Computed values

| Compound | Space group | Case | experiment | Theory | Result |
|---|---|---|---|---|---|
| Ca3Ge4 | P6_3/m, hexagonal | - | - | r2SCAN | magnetic moment per atom 0.00 μB/atom |
| Ba3Sn2(101) slab | P4_32_12, tetragonal | - | - | r2SCAN | E_surf 0.57 J/m^2 |
| YRu2 | P6_3/mmc, hexagonal | - | - | r2SCAN | shear modulus G 41 GPa; Young's modulus 115 GPa |
| InSiS3 | P-31m, trigonal | - | - | rev-vdW-DF2 | volume per atom 21.9 Å³ per atom |
| Fe4Ti2O9 | P-1, triclinic | element: O | - | r2SCAN+U | surface V_O formation energy 3.69 eV |
| ScAl2 | Cmmm, orthorhombic | - | ScAl2 (Fd-3m): formation enthalpy -141.6 kJ/mol (reaction calorimetry) | r2SCAN | heat of formation -0.46 eV per atom |
| MgAl2GeN4 | I-42m, tetragonal | - | - | DD-RSH-CAM with spin-orbit coupling | computed minimum direct energy gap less the fundamental gap with the dielectric-dependent range-separated hybrid DD-RSH-CAM 0.00 eV |
| Ti4SiN2 | P63/mmc | (20-23) surface | - | r2SCAN | E_surf 2.13 J/m^2 |
| Fe5Ni6Ge | Immm | - | - | r2SCAN | shear modulus G 79 GPa; Young's modulus 208 GPa |
| rhombohedral Al4C3 | R-3m | (11-20) surface | - | band alignment in G0W0 (on r2SCAN's bands) | IP (G0W0) 5.57 eV; electron affinity from one-shot GW 3.16 eV |
| CaNb2Ir2 | I4/mmm, tetragonal | - | - | RPA on RPBE's orbitals, for r2SCAN+rVV10's lowest face | RPA surface energy 1.67 J/m^2 |
| Ca2PtCu | P2_1/m, monoclinic | - | - | r2SCAN | bulk modulus 53 GPa |
| Ho5AsS4(103) slab | Immm, orthorhombic | - | - | r2SCAN | work function φ 2.58 eV |
| SnNbO4 | Cm, monoclinic | - | - | r2SCAN | heat of formation -2.31 eV per atom |
| Tc3Co | P63/mmc | (0001) surface | - | r2SCAN | work function φ 4.96 eV |
| SrRu2Ge2B | P4/mmm, tetragonal | - | - | r2SCAN | magnetic moment per atom 0.00 μB/atom |